Compound	Symmetry	Case	Functional	Result
Sc₄InGaAl₂O₁₂	R3	-	MACE-MPA-0+D3(BJ) (machine-learned potential)	formation energy -3.1 eV per atom
RbO	Immm	(1 0 0) slab, d_slab = 8.3 Å	WC	ionization energy 1.9 eV
TaWMo	P3m1	(112̄0) slab, d_slab = 11.3 Å	rev-vdW-DF2	density of states within about 0.2 eV of the Fermi level 0.665 states/eV per atom
Ge₃Si₅	Cm	-	GFN1-xTB (tight binding)	calculated widest gap near the Fermi level 0.217 eV; calculated gap between filled and empty levels 0.217 eV